## bare Ru(0001) versus methylated amorphous SiO2 (SiOCH model) with 2.8 Si-CH3 per nm² and 1.4 OH per nm², initial uptake of (2,4-dimethylpentadienyl)(ethylcyclopentadienyl)ruthenium after the inhibitor butanal (100 Pa; a full layer wherever it stays), precursor partial pressure 10 Pa
transition-state theory on rev-vdW-DF2//r²SCAN+rVV10 (no better than guessing on published processes) results
remark: this method missed its lab check on sticking probabilities; first steps on ideal surfaces, not a film's selectivity; one patch of a glass that a learned potential made; the limits are for a further step that takes 1 s or no time; the slab may have a lower form; this approach missed its lab check on selectivity; uptake on Ru(0001) may be too high; uptake on SiOCH may be too low
lower limit of log10 of the uptake rate on Ru(0001) over that on SiOCH (150 °C): -1.5
upper limit of log10 of the uptake rate on Ru(0001) over that on SiOCH (150 °C): 0.0

## perovskite cell of 8 SrTiO3 units with co-substitution of 1 Sr by La and 1 Ti by Al, P1, one SQS, σij = 0, pseudocubic frame with a ≤ b ≤ c
r²SCAN+rVV10 results
remark: this method missed its lab check; the cell is polar, so this may be a frozen ferroelectric's response; omits the quantum motion that keeps real SrTiO3 non-polar
soft-mode frequency along a: 67 cm-1
soft-mode frequency along b: 67 cm-1
soft-mode frequency along c: 67 cm-1
soft-mode share of the ionic permittivity along a: 0.10
soft-mode share of the ionic permittivity along b: 0.40
soft-mode share of the ionic permittivity along c: 0.48